{"compound": "bare (111)-oriented platinum surface", "system": "surface Pt atom (bonded to 2 H and 9 Pt; 0.1 Å above the adsorbate-free surface's top heavy atom) beside the adsorbed product of the step H2 → H* + H* (H2 dissociates at a bond to H), adsorption density 0.94 nm⁻²", "method": "PBEsol ΔSCF on r2SCAN+rVV10 geometries", "remark": "the program warned about the relaxation's electronic state; the product may have lower forms", "E_B(Pt 4f7/2) (E_F = 0, calibrated to one experimental line) [eV]": 70.94, "platinum 4f7/2 core-electron binding energy shift (ΔCEBE) from the same level in the substrate [eV]": -0.12}
{"compound": "(101̄0) face of AlN whose topmost Al atoms each carry one NH₂ and whose topmost N atoms each carry one H", "system": "band of the Al-N stretch of NH2 bonded to Al and Hf (one mode per cell) at the reacting site after the step N-H* + Hf(NMe2)4 → N-Hf(NMe2)3* + HNMe2, 0.9 nm² per periodic cell", "method": "rev-vdW-DF2", "remark": "not checked against measurements; the product may have lower forms", "I_IR per cell (E ⊥ surface) [km/mol]": 22}
{"compound": "reaction Rh(acac)3* + H* → Rh(acac)2* + Hacac* on Rh(211) precovered with 10.1 H per nm²", "system": "1.78 nm² cell, Hacac: acetylacetone (enol), acac: acetylacetonate", "method": "r2SCAN+rVV10//rev-vdW-DF2", "remark": "the same calculation in rev-vdW-DF2 missed its lab check on clean surfaces' barriers; the energy of spin polarization is rev-vdW-DF2's; the barrier may be too low, as DFT didn't follow the whole path; a lower path may have been missed; only an estimate, as no saddle converged; the slab's lower magnetic state isn't used", "energy barrier measured from the isolated adsorbed reactants [eV]": 2.16}
{"compound": "reaction Mo((CH3)3CN)2(N(CH3)2)2* → Mo((CH3)3CN)2(N(CH3)2)* + N(CH3)2* on Si-terminated tetragonal MoSi2(112) precovered with 1.8 (CH3)3CN per nm²", "system": "slab cell with a surface area of 1.65 nm²", "method": "r2SCAN+rVV10//rev-vdW-DF2", "remark": "the same calculation in rev-vdW-DF2 missed its lab check on clean surfaces' barriers; the surface itself rearranges; the barrier may be far too high, as the path may not begin at the reactant's lowest pose; the layer rearranges into a higher form than its reference, and a lower one may exist", "transition-state energy relative to the adsorbed reactant [eV]": 1.05}
{"compound": "reactant complex of the gas-phase protolysis Ru(Me-amd)2(CO)2 + (CH3)2NNH2 → Ru(CH3N(CH3)NH)(Me-amd)(CO)2 + HMe-amd", "system": "singlet; HMe-amd: N,N'-dimethylacetamidine, Me-amd: N,N'-dimethylacetamidinate", "method": "ωB97X-D3(BJ)", "r(Ru–N) of the scissile bond [Å]": 2.14, "ruthenium-nitrogen bond order from Mayer analysis for the bond that the reaction breaks": 0.51, "r(H–N) of the scissile bond [Å]": 1.08, "hydrogen-nitrogen bond order from Mayer analysis for the bond that the reaction breaks": 0.85, "Ru-N bond distance (bond that forms during the reaction) [Å]": 2.12, "MBO(Ru–N) for the bond formed during the reaction": 0.56}
{"compound": "amorphous indium zinc oxide with an atomic In:Zn ratio of 2:1", "system": "In atom (bonded to 6 O; 3.88 Å from the defect) at interstitial H (charge -1; as H on metal; nearest metals Zn at 1.6 Å, Zn at 1.7 Å, In at 2.9 Å, In at 3.3 Å and Zn at 3.6 Å)", "method": "HSE06 on r2SCAN geometries", "remark": "such values missed their lab check, which had only other elements; a learned potential made the glass; usually not the lowest form at this charge; includes a lasting rearrangement of the glass", "C_Q(¹¹⁵In) [MHz]": 116}
{"compound": "amorphous HfO₂/amorphous In₂O₃ heterostructure", "system": "O vacancy with added 2 H (charge +4; 5.2 Å into the amorphous In2O3 from the interface; nearest its centre are O at 1.7 Å, In at 1.8 Å and O at 1.9 Å) in a stack", "method": "PBEsol on HSE06 geometries", "remark": "atoms' shifts narrowly missed their lab check; one small model of the interface; includes a wider rearrangement of the stack; an unsure alignment; the passivant doesn't stay bonded at the defect", "defect-induced In 3d core-level binding energy shift (initial-state approximation, single atom at 3.9 Å from the defect centre, higher-valued of 2 groups there) [eV]": 0.42, "defect-induced initial-state O 1s CLS of a single atom at 4.1 Å from the centre of the defect [eV]": 0.63, "defect-induced initial-state In 3d CLS of a single atom at 4.4 Å from the centre of the defect [eV]": 0.21, "defect-induced initial-state In 3d CLS of a single atom at 4.8 Å from the centre of the defect [eV]": 0.26, "defect-induced initial-state O 1s CLS of a single atom at 4.9 Å from the centre of the defect [eV]": 0.29, "defect-induced initial-state In 3d CLS of a single atom at 5.8 Å from the centre of the defect [eV]": 0.11}
{"compound": "the reaction Sc(MeCp)3* → Sc(cyclo[C(CH2)CHCHCHCH])(MeCp)2* + H* on Al/Sc-terminated Al3Sc(111) precovered with 15.3 Al per nm²", "system": "2.03 nm² cell", "method": "rev-vdW-DF2", "remark": "the surface itself rearranges", "C–H distance in the transition state, breaking bond [Å]": 1.62, "imaginary frequency of the transition state (magnitude, rigid slab) [cm⁻¹]": 1080, "transition-state net Bader charge of the adsorbate [e]": -1.02, "zero-point energy contribution to the forward activation barrier [eV]": -0.19}
{"compound": "fluorinated anatase TiO₂(101) with 5.2 terminal and 5.2 bridging F per nm², after replacement of 3.4 O per nm² by 2 F each", "system": "1.16 nm² slab cell", "method": "r2SCAN+rVV10", "remark": "a rebuilt layer, which a real surface needn't reach", "Q_Bader (mean, before modification) of surface Ti that ends up bonded to 1 added F [e]": 2.40, "mean net atomic charge (Bader) after modification, surface Ti with 1 added F neighbours [e]": 2.38, "bond distance before modification, averaged over the intact back bonds to the F and O neighbors of surface Ti that goes on to bind 1 added F [Å]": 1.957, "mean bond length of the unbroken Ti–F and Ti–O backbonds after surface modification (surface Ti bound to 1 of the added F atoms) [Å]": 1.914}
{"compound": "gas-phase dissociative ionization e⁻ + Si(GeH3)(NMe2)3 → Si(NMe2)3 + GeH3⁺ + 2 e⁻", "method": "B2GP-PLYP-D3(BJ)//ωB97X-D3(BJ)", "remark": "not checked against measurements", "thermodynamic threshold energy at 0 K [eV]": 11.17}
{"compound": "(111)-oriented polar orthorhombic Hf₀.₅Zr₀.₅O₂ (space group Pca2_1) between short-circuited (0001)-oriented ruthenium electrodes", "system": "film 6 cation planes thick, ordered alloying, hcp Ru at the film's in-plane lattice constant, sharp monodomain, cubic fluorite reference for P, Mo monolayer substituting the top electrode's film-side first plane, polarization pointing from the bottom interface toward the top", "method": "TASK on r2SCAN+rVV10 geometries", "remark": "not checked against measurements", "E_z in the film (+z along the out-of-plane polarization) [MV/cm]": -3.7}
{"compound": "decomposition of adsorbed SiBr₂Cl to adsorbed SiBrCl and adsorbed Br on silicon-terminated HfSi(210) (indexed with b < c < a)", "method": "RPBE//rev-vdW-DF2", "transition-state energy relative to the adsorbed reactant [eV]": 0.06}
{"compound": "otherwise clean InN(10-10)", "system": "reaction NH3(g) + C2H5* → NH2* + C2H6(g) (exchange with a surface group; the molecule's H atom bonds to the surface group's C atom, and the rest of the molecule stays on the surface) at a surface In atom, a neighbouring N bears H, 1.61 nm² cell", "method": "r2SCAN+rVV10", "transition-state interatomic distance of the H–C bond made in the reaction [Å]": 1.33, "transition-state interatomic distance of the N–H bond broken in the reaction [Å]": 1.48, "transition-state interatomic distance of the In–C bond broken in the reaction [Å]": 2.44, "lower limit of the transition-state imaginary frequency [cm⁻¹]": 1182}
{"compound": "amorphous InGaZnO4 with 6.9 OH per nm²", "system": "N atom (bonded to 2 C and Zr, and to Ga of the surface; N-C 1.47 to 1.48 Å, N-Zr 2.26 Å, N-surface Ga 2.07 Å) of intact adsorbed ZrCp(NMe2)3, coverage 0.86 per nm²", "method": "HSE06 ΔSCF on r2SCAN+rVV10 geometries", "remark": "not checked against measurements; one small patch, and a learned potential made the glass; the surface is metastable, as it has a lower form; at best metastable, as a reacted form is lower", "shift in N 1s binding energy from N bonded to 2 C and Zr in gas-phase ZrCp(NMe2)3 (mean over 3 atoms) [eV]": 1.11}
{"compound": "amorphous indium gallium oxide with an atomic In:Ga ratio of 1:1", "system": "Ga atom (neighbours O at 1.83, 1.83, 1.85 and 1.85 Å; nearest metal Ga at 3.09 Å), quenched sample no. 5, free of defects", "method": "HSE06 ΔSCF on r2SCAN geometries", "remark": "not checked against measurements; a learned potential made the glass", "ΔE_B(Ga 2p) with respect to the pristine-film Ga average [eV]": -0.04}
{"compound": "gas-phase dissociative ionization e⁻ + La(NEtMe)2(OH) → La(NEtMe)2⁺ (rearranged) + OH + 2 e⁻", "method": "PBE0-D3(BJ)//ωB97X-D3(BJ)", "remark": "not checked against measurements", "thermodynamic threshold energy at 0 K [eV]": 9.50}
{"compound": "amorphous In-Zn oxide (In:Zn = 5:1)", "system": "O atom (bonded to 4 In; 3.92 Å from the defect) at an O vacancy holding two H (charge +2; as one H on metal and a hydroxyl; the missing O was bonded to 2 In and 1 Zn; nearest metals Zn at 1.9 Å, In at 2.3 Å, In at 2.5 Å, Zn at 2.7 Å and In at 3.4 Å)", "method": "r²SCAN", "remark": "such values missed their lab check; a learned potential made the glass", "oxygen-17 quadrupolar coupling C_Q [MHz]": -1.84, "EFG tensor asymmetry": 0.75}
{"compound": "amorphous-phase GeS₂", "system": "one CO2 molecule, most stable site in a single supercell, center 2.73 Å from the nearest unperturbed host atom, shortest guest–host distance d(O–S) = 2.97 Å", "method": "r2SCAN on r2SCAN+rVV10 geometries", "remark": "not checked against measurements; a learned potential made the glass", "E_sol (vs. free gas, < 0 if bound) [eV]": 0.02}
{"compound": "aqueous cleavage of the B-O bond of B(OH)F-OSi(OH)3 (a cluster model of borosilicate glass) by F⁻ with NH4⁺", "system": "3 extra explicit H2O, [preassociated etchant] = 1 M, associative mechanism", "method": "PBE0-D3(BJ)/SMD//B3LYP-D4", "remark": "this method missed its lab check; rough, as its top isn't a saddle", "overall free-energy barrier ΔG‡ (25 °C, largest climb from the reactants or any earlier minimum) [kJ mol⁻¹]": 77.9, "lg(k/s⁻¹) per bond from Eyring theory at 25 °C and c(preassociated etchant) = 1 mol/L": -0.9}
{"compound": "diamond-cubic Ge", "space_group": "Fd3̄m, #227", "system": "aluminum–aluminum defect pair (Al(Ge)–Al(Ge)), total magnetic moment 0 μB for q = 0 and 1 μB for q = -1", "method": "HSE06", "remark": "the pair isn't bound at some charges; one charge would lose its carrier to a band; such values missed their lab check", "emission FWHM at 0 K for electron capture in charge state 0 [eV]": 0.13}
{"compound": "TiSi", "space_group": "Pnma", "system": "Ti-Si divacancy", "method": "r²SCAN", "remark": "this method missed its lab check on diffusion in compounds; uses lower magnetic states in which it wasn't relaxed; the path runs obliquely to this direction", "c-axis migration barrier [eV]": 2.08, "defect formation energy plus migration barrier along the c axis, stoichiometric crystal at 300 °C [eV]": 5.82}
{"compound": "monoclinic HfO₂", "system": "barium–nitrogen defect pair (Ba(Hf)–N(O)), O site (3 × Hf, 2.04–2.14 Å), q = +3", "method": "r²SCAN", "remark": "such values missed their lab check, which had only other elements", "Hf 4f XPS binding energy shift from the pristine host (initial-state approximation, one atom 2.7 Å away from the defect center) [eV]": 0.95, "initial-state Hf 4f core-level binding-energy shift relative to the perfect crystal (single atom 3.7 Å from the defect center, lower value of the 2 inequivalent sites at that distance) [eV]": 0.57, "initial-state ΔE_B(Hf 4f) w.r.t. perfect crystal (one atom at r = 3.7 Å from defect center, higher-valued of 2 site types at this r) [eV]": 0.81}
{"compound": "oxidative addition Ru(CH₂CHCH₂)₂(g) + CH₃CH₂I(g) → Ru(CH₂CHCH₂)₂(C₂H₅)I(g)", "method": "ωB97X-D3(BJ)", "remark": "the path may end in a higher isomer of the product", "charge on the ruthenium centre in the product by Hirshfeld partitioning [e]": 0.40}
{"compound": "the reaction MoO2Br2* → MoOBr2* + O* on Si-terminated Mo3Si(110) precovered with 7.4 Cl per nm²", "system": "1.35 nm² cell", "method": "RPBE//rev-vdW-DF2", "remark": "the saddle has no imaginary mode on a rigid slab; the layer rearranges into a higher form than its reference, and a lower one may exist", "E_TS relative to the gas-phase reactant [eV]": 2.08}
{"compound": "MoC", "space_group": "P-6m2", "system": "Ag migration by the vacancy mechanism, on C's site, paired with a vacancy of C", "method": "r²SCAN", "remark": "this method missed its lab check; an upper bound", "Q at fixed vacancy concentration [eV]": 2.21}
{"compound": "Ga₂O₃ with an amorphous structure", "system": "O atom (bonded to 3 Ga; 2.67 Å from the defect) at an O vacancy holding one H (charge +1; as H on metal; the missing O was bonded to 3 Ga; nearest metals Ga at 1.9 Å, Ga at 2.1 Å, Ga at 2.1 Å, Ga at 3.0 Å and Ga at 3.2 Å)", "method": "LAK on r2SCAN geometries", "remark": "such values missed their lab check; a learned potential made the glass", "oxygen-17 quadrupolar coupling C_Q [MHz]": 5.07}
{"compound": "diamond (C)", "system": "nickel substitutional (Ni(C)), charge -2, spin 1, about C3v symmetry, nucleus: C with 3 C at 1.48 Å and 1 Ni at 1.77 Å, 1.77 Å from the atom with the most spin", "method": "HSE06", "A_iso(¹³C) [MHz]": -6.18, "dipolar ¹³C hyperfine coupling constant T (A∥ = a_iso + 2T) [MHz]": 0.96, "net spin within the atom's Voronoi cell [electrons]": 0.013, "s-projected spin magnetization within the atom's PAW sphere [electrons]": -0.002, "p-orbital spin population in the atom's PAW sphere [electrons]": -0.003}
{"compound": "bare (111)-oriented nickel surface", "system": "ordered monolayer of the carboxylic acid C7HF5O2 (R-COOH → RCOO* + ½ H2, R = pentafluorophenyl), areal density 3.85 nm⁻², 2-molecule supercell", "method": "rev-vdW-DF2", "remark": "not checked against measurements", "per-molecule reaction energy ΔE_r (from the uncoated surface and gaseous reactant, ΔE_r < 0 favorable) [eV]": -1.35, "area-normalized reaction energy with respect to the uncoated substrate and the vapor (negative values favorable) [eV/nm²]": -5.2, "work function of the bare surface [eV]": 5.37}
{"compound": "amorphous In-Ga oxide (In:Ga = 1:5)", "system": "Ga atom (neighbours O at 1.86, 1.86 and 1.87 Å; H at 1.53 Å; nearest metal Ga at 2.94 Å; 1.53 Å from the defect) at an O vacancy holding one H (charge -1; as H on metal; the missing O was bonded to 3 Ga; nearest metals Ga at 1.8 Å, Ga at 1.8 Å, Ga at 2.0 Å, Ga at 3.3 Å and Ga at 3.6 Å)", "method": "r²SCAN", "remark": "such values missed their lab check; a learned potential made the glass; metals trap two of the electrons, and in HSE06 such forms are almost never as stable as charge +1; the sign means little, as η is near 1", "C_Q(⁷¹Ga) [MHz]": 30.9, "EFG tensor asymmetry": 0.99}
{"compound": "single W adatom on α-cristobalite SiO2(101) with 2.4 OSiMe3 and 2.4 OH per nm²", "system": "prior to any reaction with the substrate", "method": "HSE06+D3(BJ)//r2SCAN+rVV10", "remark": "the same calculation in r2SCAN+rVV10 missed its lab check; may include a change of the surface itself; an atom lies within the surface; rests on an intact structure that is metastable against reacting with the surface", "adsorption energy relative to the isolated gas-phase atom (positive = exothermic) [eV]": 0.68}
{"compound": "clean NiSi(010) (Pnma setting, b the shortest axis)", "system": "surface Ni atom (bonded to H and 4 Si, and to Si of the adsorbate; 0.2 Å above the adsorbate-free surface's top heavy atom) beside intact adsorbed SiH2(NEt2)2, adsorption density 0.44 nm⁻²", "method": "RPBE ΔSCF on r2SCAN+rVV10 geometries", "remark": "its lab check passed, but had no case like this; the thin slab distorts; the surface is metastable, as it has a lower form; its calibration, in a metal, may not carry over", "E_B(Ni 2p3/2) (E_F = 0, calibrated to one experimental line) [eV]": 853.68}
{"compound": "amorphous In-Zn oxide (In:Zn = 1:2)", "system": "H atom (neighbours Zn at 1.65 Å (which has 4 O), In at 1.85 Å (4 O); nearest O at 2.57 and 2.69 Å) at an O vacancy with one H 2.4 Å away (charge 0; as H on metal; the missing O was bonded to 2 In and 1 Zn; the metals nearest to the vacant site are In at 1.8 Å, Zn at 1.8 Å, In at 2.4 Å, In at 3.1 Å and Zn at 3.7 Å)", "method": "LAK on r2SCAN geometries", "remark": "not checked against measurements; a learned potential made the glass; this form is never the stable one in HSE06", "¹H isotropic hyperfine parameter a [MHz]": 18.6, "smallest-magnitude eigenvalue of the ¹H hyperfine matrix [MHz]": 16.8, "¹H A-tensor principal value (middle by absolute value) [MHz]": 17.0, "strongest principal hyperfine coupling to the hydrogen-1 nucleus [MHz]": 21.8}